First-principles data

Task: estimate the r²SCAN result for KNbWO6 (space group Ima2).
Answer: E_form -2.60 eV per atom

Task: estimate the r2SCAN+rVV10 result for NH4W(N2H5)S4 (space group Pnma).
Answer: E_form -0.38 eV per atom

Task: estimate the r²SCAN result for NbPd12Al3 (space group P4/mmm).
Answer: E_form -0.59 eV per atom

Q: What does r²SCAN give for Y2Ta4Zn3C3 (space group C2/c)?
A: The E_form is -0.56 eV per atom.

Q: What does r²SCAN give for K2UTeO7 (space group P2_1/c)?
A: The E_form is -2.27 eV per atom.

Task: estimate the r²SCAN result for Heusler TmPd2In.
Answer: E_form -0.92 eV per atom

Task: estimate the r2SCAN+rVV10 result for ordered NaInTe1.5S0.5 (space group C2).
Answer: E_form -0.79 eV per atom

Q: What does r²SCAN give for LiAgTiF6 (space group P-31c)?
A: The E_form is -3.04 eV per atom.

Task: estimate the r2SCAN+rVV10 result for Rb2VAs2 (space group Ibam).
Answer: E_form -0.65 eV per atom

Q: What does r2SCAN+rVV10 give for CuInAt4 (space group I-4)?
A: The E_form is -0.29 eV per atom.

Task: estimate the r2SCAN+U result for Mn5Cr4O12 (space group P-1).
Answer: E_form -2.23 eV per atom

Q: What does r2SCAN+rVV10 give for CdC4O4·2H2O (space group P2_1/c)?
A: The E_form is -0.87 eV per atom.

Q: What does r²SCAN give for Hf4CoCu (space group P4/mmm)?
A: The E_form is -0.19 eV per atom.

Task: estimate the r²SCAN result for Pt5Te4 (space group P2_1/c).
Answer: E_form -0.34 eV per atom

Q: What does r2SCAN+rVV10 give for C18H6Mn3O12 (space group P2_1/c)?
A: The E_form is -0.75 eV per atom.

Q: What does r²SCAN give for CuCo3Sn2S8 (space group Imm2)?
A: The E_form is -0.47 eV per atom.

Q: What does r²SCAN give for Mg2PdSn2 (space group C2/m)?
A: The E_form is -0.34 eV per atom.

Q: What does r²SCAN give for HfNbRu2 (space group Fm-3m)?
A: The E_form is -0.53 eV per atom.

Q: What does r2SCAN+U give for tetragonal potassium copper fluoride (space group I4/mcm)?
A: The E_form is -2.42 eV per atom.

Task: estimate the r²SCAN result for Sr3In2Si4 (space group C2/m).
Answer: E_form -0.38 eV per atom

Q: What does r²SCAN give for Y5MgIn6 (space group Immm)?
A: The E_form is -0.55 eV per atom.

Task: estimate the r²SCAN result for Ca2Ni12As7 (space group P-6).
Answer: E_form -0.49 eV per atom

Task: estimate the r²SCAN result for V3Ni7 (space group C2/m).
Answer: E_form -0.17 eV per atom

Q: What does r²SCAN give for Sc5Co4Ir (space group P4/mmm)?
A: The E_form is -0.47 eV per atom.

Task: estimate the r²SCAN result for Y2Pd3ZnGa4 (space group P-4m2).
Answer: E_form -0.76 eV per atom

Task: estimate the r²SCAN result for MgTa2Ir2 (space group P4/mbm).
Answer: E_form -0.49 eV per atom

Task: estimate the r2SCAN+U+rVV10 result for WMo2Cl12 (space group P-31m).
Answer: E_form -1.12 eV per atom

Task: estimate the r²SCAN result for ordered NiGa0.5Al1.5 (space group P-4m2).
Answer: E_form -0.42 eV per atom

Q: What does r2SCAN+rVV10 give for Mg2AuGaSe4 (space group I-42m)?
A: The E_form is -0.89 eV per atom.

Task: estimate the r²SCAN result for TiNi5Sb (space group P4/mmm).
Answer: E_form -0.24 eV per atom

Task: estimate the r2SCAN+rVV10 result for RbAg2SnCl8 (space group P-1).
Answer: E_form -1.12 eV per atom

Q: What does r2SCAN+rVV10 give for Li2AgPuBr8 (space group P-1)?
A: The E_form is -1.27 eV per atom.